First-principles data

With r2SCAN+D3(BJ), we obtain for Br5CsMgRb2 in #71 (+1.5% biaxial strain in (100), no Poisson relaxation) a lowest optical phonon at the zone centre (negative if imaginary) of 40.15 cm⁻¹, a mean electronic relative permittivity of 2.649 and a long-wavelength refractive index (mean over directions) of 1.628. With r2SCAN, we obtain for BaISe in #71 a static permittivity of 7.0. With PBEsol, we obtain for Se3SiTl2 in #2 ((001)-plane biaxial strain: -1.6%) an energy relative to the unstrained cell of 1.815 meV/atom and a mean in-plane stress, positive in tension of -0.623 GPa. With PBEsol, we obtain for Ag4S3SeSn2Te2 in #1 a bulk modulus of 52 GPa. Calculations on GaIr2Zr in #139 with HSE06 (remark: without LO-TO splitting) yield a top optical phonon of 241 cm⁻¹. With MACE-MPA-0 (machine-learned potential), we obtain for AsIn4N2P in #160 an energy of formation of 0.07 eV per atom. With AM05, we obtain for Ba2Al7Ge in P-4m2 a volume of 22.9 Å³ per atom. As measured, unstrained SrO (rock-salt, Fm-3m) has a refractive index of 1.87 (at 589 nm). Calculations on B1 strontium monoxide (uniaxial strain ∥ [001]: +1.5%) with HSE06+BSE yield a binding energy of the lowest direct exciton of 0.434 eV, an energy of the lowest bright exciton of 4.396 eV and a refractive index at 589 nm with excitons of 2.071. With r2SCAN, we obtain for SbYZr in #129 a density of states within about 0.2 eV of the Fermi level of 0.860 states/eV per atom, a Drude plasma energy (mean over directions) of 3.316 eV, a Drude plasma energy (in the basal plane) of 3.828 eV, a Drude plasma energy (along c) of 1.918 eV, a resistivity times mean free path, ρλ (mean over directions) of 16.12 10⁻¹⁶ Ω m² and a resistivity times mean free path, ρλ (in the basal plane) of 12.28 10⁻¹⁶ Ω m². With LDA, we obtain for SrBePH in P3m1 an energy of formation of -0.86 eV per atom. With PBEsol, we obtain for KNa3Te2 in P-4m2 a theoretical smallest direct gap of 1.980 eV. With HISS, we obtain for Co2Ir3Ti3 in #189 (uniaxial strain ∥ [0001]: -3.6%) a density of states within about 0.2 eV of the Fermi level of 0.694 states/eV per atom, an energy relative to the unstrained cell of 20.32 meV/atom and a uniaxial stress, positive in tension of -13.95 GPa. With PBEsol, we obtain for CsK3H4 in I4/mmm (+1.6% biaxial strain in the (001) plane) a theoretical band gap of 2.39 eV. With PBEsol+SOC, we obtain for NaO2Tb in #141 ((001)-plane biaxial strain: +1%) (remark: doubtful: the gap is so narrow that the bands may be crossed or inverted) a theoretical band gap of 0.02 eV. With r2SCAN, we obtain for W3Al5 in Pmmm (on the lattice of Nb3Al5) a theoretical band gap of 0.00 eV. Calculations on CdCu2SSe3Si in #8 (uniaxial strain ∥ [100]: +1.6%) with LDA yield a volume of 20.8 Å³ per atom. With LDA (VWN), we obtain for AuIn in #194 a density of states within about 0.2 eV of the Fermi level of 0.424 states/eV per atom and a mean Fermi velocity of 9.942 10⁵ m/s. Calculations on CoNiO2Te2 in #99 with PBEsol (remark: doubtful: the cell and its end members may not have kept one structure) yield an energy of mixing from NiTeO and CoTeO in the P4/nmm structure of -39.20 meV/atom. With SevenNet-0+D3(BJ) (machine-learned potential), we obtain for Zn2SnGeO6 in R3 a volume of 10.9 Å³ per atom. Calculations on HfZn2Ga in F222 with HSE06 yield a volume of 17.1 Å³ per atom. With RPA@r2SCAN, we obtain for IrRu in #187 an energy of formation of -0.05 eV per atom. Calculations on GaInTe5 in #36 with rVV10 yield a volume of 34.9 Å³ per atom. Calculations on CaPdBi2O6 in R3 with r2SCAN yield a theoretical band gap of 1.37 eV. With r2SCAN, we obtain for CaHgI2 in #166 ((11-20)-plane biaxial strain: +1.5%) an energy relative to the unstrained cell of 0.975 meV/atom and a mean in-plane stress, positive in tension of 0.235 GPa.